First-principles data

| Formula | Symmetry | Method | Remark | V5Ru3–V5Fe3 mixing energy (Cmmm endmembers as reference) [meV per atom] |
|---|---|---|---|---|
| V-Fe-Ru compound V5FeRu2 | Cmmm | r²SCAN | doubtful: the cells may be in different spin or electronic states, so their differences needn't come from the stated change | 37.81 |